r2SCAN with HSE06's shift gives Hf-Si-Y-O glass (cation ratio Hf:Si:Y = 83:11:6) (remark: a learned potential made the glass) a computed E_Tauc of 5.553 eV and a refractive index at 633 nm of 2.023. r²SCAN gives interstitial Al in amorphous La2O3 (mean over sites) (remark: the same calculation in HSE06 failed its lab check; a learned potential made the glass) an ε(+3/+2) − E_v of 3.12 eV, an ε(+2/+1) − E_v of 3.24 eV and an ε(+3/+1) − E_v of 3.18 eV. r²SCAN gives P at the O position in SiO2 glass (site-averaged, E_F at the VBM, relative to black P and molecular O2) (remark: the same calculation in HSE06 failed its lab check; a learned potential made the glass) a ΔE_f (charge state +1) of 5.04 eV, a ΔE_f (charge state 0) of 6.70 eV and a ΔE_f (charge state -1) of 10.72 eV. HSE predicts that a Li interstitial in Sc2O3 glass (mean across sites) (remark: this method missed its lab check; a learned potential made the glass; only 2 of 6 sites gave a value) has an E_t − E_V, vertical transition 0 → +1 of 3.59 eV and a vertical (Franck–Condon) 0 → +1 transition level below the CBM of 1.83 eV. r²SCAN gives N vacancy in amorphous Si4O5N2 (mean over sites, Fermi level at the valence band's top, against N2 molecules) (remark: the same calculation in HSE06 failed its lab check in oxides; a learned potential made the glass; a lower structure may be missing) a ΔE_f (charge state +2) of 2.30 eV, a ΔE_f (charge state +1) of 1.71 eV, a ΔE_f (charge state 0) of 3.70 eV and a ΔE_f (charge state -1) of 6.32 eV. r²SCAN predicts that Si on N's site in amorphous Si3N4 (mean over sites, Fermi level at the valence band's top, against Si and N2 molecules) (remark: the same calculation in HSE06 failed its lab check in oxides; a learned potential made the glass; a lower structure may be missing) has a ΔE_f (charge state +2) of 4.29 eV, a ΔE_f (charge state +1) of 4.30 eV, a ΔE_f (charge state 0) of 5.97 eV and a ΔE_f (charge state -1) of 7.44 eV. r2SCAN+rVV10 predicts that silicon strontium titanium aluminum oxide glass (Si0.35Sr0.24Ti0.22Al0.19O1.665) (remark: a learned potential made the glass) has a specific mass of 3.31 g cm⁻³. r2SCAN+rVV10 gives hafnium scandium yttrium oxide glass (Hf0.44Sc0.44Y0.12O1.72) (remark: a learned potential made the glass) a k_min(300 K) in the Cahill-Pohl model of 0.99 W/m-K, a high-temperature limit of the Cahill-Pohl minimum thermal conductivity of 1.1 W/m-K, a compressional wave velocity of 5.27 km s⁻¹ and a shear-wave velocity V_S of 2.78 km s⁻¹.